First-principles data

[HSE06 ΔSCF on r2SCAN+rVV10 geometries] (001)-oriented anatase TiO2 after surface hydroxylation (4.7 × 10¹⁴ terminal OH groups/cm²), N atom (in C5H16NSi, which has no bond to the surface; bonded to H, 2 C and Si; donating an H bond to O) of reacted SiMe3(NMe2) (turned into C5H16NSi (with H from the slab, with no bond to the surface)), adsorbed at an areal density of 0.78/nm² (remark: its lab check passed, but had no case like this; the real surface's full reconstruction is left out; other products may be lower): core-level N 1s binding energy (from the vacuum level of the adsorbate-free surface, calibrated to one measured line) = 406.71 eV